First-principles data

Calculations on a neutral Rh-on-Pd antisite (next to 10 Pd and 2 Rh) in RhPd8 (I4/mmm) (27-atom cell, Rh-rich) with r2SCAN+SOC (remark: doubtful: it includes the strain energy of another functional's geometry) yield a formation enthalpy of 0.29 eV. With HSE, we obtain for a neutral hafnium vacancy (V_Hf) (site 2 of 2) in Hf4C2SiGe (P-6m2) (32-atom cell, from the pure elements) (remark: doubtful: it includes the strain energy of another functional's geometry) a formation enthalpy of 4.69 eV. Calculations on a neutral titanium vacancy (V_Ti) in Ti2WSi2 (P4/mbm) (30-atom cell, from the pure elements) with r2SCAN+SOC (remark: doubtful: it includes the strain energy of another functional's geometry) yield a formation enthalpy of 3.74 eV. Calculations on a neutral indium antisite on the nickel site (In_Ni) in NiAu2In (P4/mmm) (32-atom cell, from the pure elements) with optPBE-vdW (remark: doubtful: it includes the strain energy of another functional's geometry) yield a formation enthalpy of 1.14 eV. With MACE-MPA-0 (machine-learned potential), we obtain for a neutral In-on-Bi antisite in CaIn2Bi (P4/mmm) (32-atom cell, from the pure elements) a formation enthalpy of 0.31 eV. With vdW-DF-cx, we obtain for a neutral In interstitial in In4Ga2AlP7 (Cm) (42-atom cell, from the pure elements) (remark: doubtful: it includes the strain energy of another functional's geometry) a formation enthalpy of 4.02 eV. With GGA-PBEsol, we obtain for a neutral antimony antisite on the phosphorus site (Sb_P) (site 6 of 7) in In8P7Sb (R3m) (48-atom cell, from the pure elements) a formation enthalpy of 0.47 eV. With MACE-MPA-0 (machine-learned potential), we obtain for a neutral H interstitial in Be12W (I4/mmm) (52-atom cell, W-rich) a formation enthalpy of 0.72 eV. With GGA-PBEsol, we obtain for a neutral oxygen vacancy (V_O) (4-fold site) in SrNi2As2O8 (R-3) (52-atom cell, from the pure elements) a formation enthalpy of 1.82 eV. Calculations on a neutral platinum antisite on the germanium site (Pt_Ge) in Pt7Ge (Fm-3m) (32-atom cell, Ge-rich) with GGA-PBEsol yield a formation enthalpy of 1.93 eV. With OFR2, we obtain for a neutral germanium vacancy (V_Ge) (site 2 of 3) in SiGe (C2) (30-atom cell, Ge-rich) (remark: doubtful: it includes the strain energy of another functional's geometry) a formation enthalpy of 3.35 eV. With optB88-vdW, we obtain for neutral hydrogen at an interstitial site (H_i) in PdCuTe4 (P2/m) (24-atom cell, from the pure elements) (remark: doubtful: it includes the strain energy of another functional's geometry) a formation enthalpy of 0.72 eV. Calculations on a neutral copper vacancy (V_Cu) (4-fold site) in Ti3Cu3S8 (R-3m) (28-atom cell, from the pure elements) with GGA-PBEsol yield a formation enthalpy of 0.95 eV. With r²SCAN, we obtain for a neutral oxygen vacancy (V_O) (next to 4 Sc) in SrSc2O4 (Cmcm) (42-atom cell, from the pure elements) a formation enthalpy of 7.02 eV. Calculations on a neutral zinc antisite on the cadmium site (Zn_Cd) (site 1 of 2) in Cd3ZnO4 (Cmmm) (32-atom cell, from the pure elements) with vdW-DF3-opt2 (remark: doubtful: it includes the strain energy of another functional's geometry) yield a formation enthalpy of -0.42 eV. Calculations on a neutral Si vacancy in TaSiTe (P4/nmm) (24-atom cell, from the pure elements) with r2SCAN+rVV10 yield a formation enthalpy of 2.89 eV. Calculations on a neutral native gallium interstitial (Ga_i) in In3GaP3Sb (Amm2) (32-atom cell, from the pure elements) with SOGGA (remark: doubtful: it includes the strain energy of another functional's geometry) yield a formation enthalpy of 1.76 eV. With r²SCAN, we obtain for a neutral H interstitial in Mg15Sc (P-6m2) (48-atom cell, Sc-rich) a formation enthalpy of -0.28 eV. Calculations on a neutral copper antisite on the yttrium site (Cu_Y) (18-fold site) in Y2Pt5Cu5 (Pmmm) (24-atom cell, from the pure elements) with r²SCAN yield a formation enthalpy of 4.64 eV. Calculations on a neutral zinc vacancy (V_Zn) (14-fold site) in HfCo4Zn8 (C2/m) (26-atom cell, from the pure elements) with r²SCAN yield a formation enthalpy of 1.41 eV. Calculations on a neutral zinc vacancy (V_Zn) (next to 4 Ni, 9 Zn and 1 Zr) in ZrNi5Zn7 (C2) (26-atom cell, from the pure elements) with GGA-PBEsol yield a formation enthalpy of 1.50 eV. With r2SCAN+SOC, we obtain for a neutral indium vacancy (V_In) (site 4 of 5) in Ba2AgIn7 (P-4m2) (30-atom cell, from the pure elements) (remark: doubtful: it includes the strain energy of another functional's geometry) a formation enthalpy of 1.03 eV. With r2SCAN+D3(BJ)-ATM, we obtain for a neutral P-on-N antisite (site 1 of 3) in In6N3PAs2 (Cm) (36-atom cell, from the pure elements) a formation enthalpy of -0.78 eV. With HSE, we obtain for a neutral zinc antisite on the gallium site (Zn_Ga) in Mg3ZnGa4 (P-1) (32-atom cell, from the pure elements) (remark: doubtful: it includes the strain energy of another functional's geometry) a formation enthalpy of 0.01 eV. With r2SCAN+rVV10, we obtain for a neutral Pt vacancy in Ti3Pt2NiSi3 (Imm2) (36-atom cell, from the pure elements) a formation enthalpy of 3.42 eV. Calculations on a neutral plutonium vacancy (V_Pu) in cubic Laves phase PuIr2 (24-atom cell, Pu-rich) with GGA-PBEsol yield a formation enthalpy of 3.64 eV. Calculations on a neutral calcium vacancy (V_Ca) (next to 4 Ba, 6 Ca and 2 Sr) in Ba3Sr3Ca8 (P-1) (28-atom cell, from the pure elements) with HSE (remark: doubtful: it includes the strain energy of another functional's geometry) yield a formation enthalpy of 1.04 eV. With HSE, we obtain for a neutral antimony vacancy (V_Sb) in Cs4Rb2SbBi (P-6m2) (32-atom cell, from the pure elements) (remark: doubtful: it includes the strain energy of another functional's geometry) a formation enthalpy of 2.51 eV. With MACE-MPA-0 (machine-learned potential), we obtain for a neutral tin vacancy (V_Sn) (site 2 of 2) in Pd9GaSn2 (I4mm) (24-atom cell, from the pure elements) a formation enthalpy of 3.18 eV. Calculations on a neutral phosphorus antisite on the ruthenium site (P_Ru) in TaRuP (Pnma) (24-atom cell, from the pure elements) with HSE (remark: doubtful: it includes the strain energy of another functional's geometry) yield a formation enthalpy of 3.78 eV. With r²SCAN, we obtain for a neutral Sb-on-Ga antisite (site 4 of 4) in In4Ga4As3Sb5 (P1) (32-atom cell, from the pure elements) (remark: doubtful) a formation enthalpy of 1.70 eV. Calculations on a neutral zirconium vacancy (V_Zr) (site 2 of 2) in HfZr2TaSe8 (P2/m) (24-atom cell, from the pure elements) with optB88-vdW (remark: doubtful: it includes the strain energy of another functional's geometry) yield a formation enthalpy of 6.73 eV.